First-principles data

Al2 Bi1 La1 O6 (R3) / r2SCAN+D4 / mean atomic volume 10.9 A^3/atom
As2 Ga5 N3 (R3m) / HSE06 / mean atomic volume 15.5 A^3/atom